DFT results

When WMoN$_2$ (space group P3m1, No. 156) is calculated with GGA-PBEsol, the average volume per atom is 9.9 Å^3/atom. When GaAl$_2$PAs$_2$ (space group Imm2, No. 44) is calculated with GFN1-xTB (tight binding), the average volume per atom is 22.1 Å^3/atom.